DFT results

Formula & Symmetry & System & Method & Remark & Result \\
\hline
stannite-type CuMn$_{2}$InSe$_{4}$ & I$\bar{4}$2m & iron substituting for manganese, on 1 of 8 sublattice sites & HISS & - & calculated largest E$_{g}$ near the Fermi energy 2.383 eV; calculated HOMO-LUMO gap 2.383 eV; net spin magnetisation per cell 1 μ_B; maximum site-projected spin moment 4.568 μ_B \\
MgZnAl & P-62m & Cd substituting for Mg, 16.7% Cd & DFT-PBEsol & - & N(E) within ~0.4 eV of E$_{F}$ 0.344 states/eV per atom \\
SrV$_{2}$O$_{5}$ & Pmmn & iron substituting for vanadium, on 1 of 8 sublattice sites & DFT-r2SCAN & - & substitution energy 3.49 eV \\
NbV$_{7}$Pd & Imm2 & - & MACE-MPA-0 (machine-learned potential) & - & polycrystalline transverse sound velocity 2.587 km/s; Θ$_{D}$ (elastic) 359.9 K \\
LaIr$_{3}$Zn$_{2}$ & P6/mmm & neutral boron interstitial, periodic cell with 36 atoms & vdW-DF-C09 & - & N(E) within ~0.4 eV of E$_{F}$ 0.696 states/eV per atom \\
AuAgCuIn$_{3}$ (1 1 0) & C2/m & 14.1 Å thick film & DFT-HSE06 & doubtful: it includes the strain energy of another functional's geometry & surface energy σ 0.52 J/m² \\
LaY$_{5}$Bi$_{6}$ & C2/m & - & DFT-r2SCAN & - & minimum distance between any two atoms 3.133 Å \\
WGeSi & P4mm & aluminum substituting for silicon (next to 1 Ge, 4 Si and 5 W), on 1 of 16 sublattice sites & DFT-r2SCAN & - & substitution energy -0.07 eV \\
BaGeAs$_{2}$ (1 1 0) & I$\bar{4}$2d & 7.9 Å thick film & DFT-PBEsol & - & CBM depth below vacuum 3.29 eV \\
Mg2Au3Ag4 & C2/m & - & DFT-PBEsol & - & average distance from Ag to its 12 nearest neighbors 2.880 Å \\
Sr$_{2}$LaO$_{3}$ & C2/m & - & DFT-HSE06 & - & N(E) within ~0.4 eV of E$_{F}$ 0.219 states/eV per atom \\
Mg$_{3}$Pd$_{4}$Sb & C2/m & - & DFT-r2SCAN & - & length of lattice vector a 7.827 Å; b 4.521 Å; c-axis length 7.839 Å; ρ 7.878 g/cm3; mean nearest-neighbour (NN) spacing 2.731 Å; average distance from Sb to its 8 nearest neighbors 2.776 Å \\
CaLaRh$_{2}$Sn$_{4}$ & P$\bar{1}$ & - & r²SCAN+D3(BJ) & - & E$_{form}$ -0.79 eV atom⁻¹ \\
TaIrCo (10$\bar{1}$0) & P6$_{3}$/mmc & 11.0 Å thick film & DFT-r2SCAN & - & WF 3.76 eV \\
Ba$_{5}$Bi$_{3}$O & Fmmm & neutral barium-site vacancy (12-fold site), 36 atoms per supercell, pure elements as reference & DFT-PBEsol & - & defect formation energy 2.70 eV \\
Mg$_{8}$S$_{6}$TeSe & I$\bar{4}$2m & - & r²SCAN+rVV10 & - & calculated E$_{g}$ 2.80 eV \\
Zr2In & C2/m & (001) surface, 13.8 Å film & DFT-r2SCAN & - & N(E) within ~0.2 eV of E$_{F}$ 0.928 states/eV per atom \\
Ti$_{5}$Ru$_{6}$Al & Immm & neutral hydrogen interstitial, 24 atoms per supercell, pure elements as reference & r²SCAN+SOC & doubtful: it includes the strain energy of another functional's geometry & defect formation energy 0.19 eV \\
D019 Ti3Sn & P63/mmc & (0001) surface, 7.0 Å film & DFT-PBEsol & - & N(E) within ~0.2 eV of E$_{F}$ 1.991 states/eV per atom \\
Nb3S4 & P63/m & N substituting for S (6-fold site), 1 in 16 & DFT (LDA) & - & N(E) within ~0.4 eV of E$_{F}$ 0.427 states/eV per atom \\
CdHg$_{3}$S$_{2}$Te$_{2}$ & R3m & - & MACE-MPA-0+D3(BJ) (machine-learned potential) & - & K$_{0}$ 43 GPa \\
Pb2GeSe3 & C2/m & - & DFT-PBEsol & - & volume 26.0 Å³/atom \\
Ca2PdH4 & I4/mmm & (100) surface, 8.8 Å film & DFT-PBEsol & - & WF 3.55 eV \\
brownmillerite-type Ca$_{2}$Al$_{2}$O$_{5}$ & - & - & DFT-HSE06 & - & calculated largest E$_{g}$ near the Fermi energy 5.304 eV; calculated HOMO-LUMO gap 5.304 eV \\
Hf$_{3}$RhCo$_{2}$ (1 0 0) & Cmmm & 6.7 Å thick film & optPBE-vdW & - & N(E) within ~0.2 eV of E$_{F}$ 0.676 states/eV per atom \\
Ag2CdI4 & I-42m & (101) surface, 22.7 Å film & TASK & - & CBM depth below vacuum 2.96 eV \\
Ti$_{4}$NbCN$_{4}$ & I4/mmm & neutral titanium-site vacancy (next to 6 N), 50 atoms per supercell, pure elements as reference & DFT-PBEsol & - & defect formation energy 3.56 eV \\
TiAuIn & Cmcm & - & SevenNet-0 (machine-learned potential) & - & K$_{0}$ 121 GPa \\
Ni$_{2}$B & I4/mcm & tantalum substituting for nickel, on 1 of 16 sublattice sites & DFT-r2SCAN & - & substitution energy 0.16 eV \\
Sr$_{2}$Te$_{5}$Se & Cmm2 & - & AM05 & - & CBM effective mass 0.20 m0 \\
Cr5Co & Cmmm & - & DFT (LDA) & - & magnetic moment 0.00 μB per atom \\
Ca$_{2}$HfPt$_{7}$P$_{3}$ & I$\bar{4}$m2 & neutral phosphorus antisite on the platinum site (site 1 of 4), 26 atoms per supercell, pure elements as reference & DFT-HSE06 & doubtful: it includes the strain energy of another functional's geometry & defect formation energy 2.60 eV \\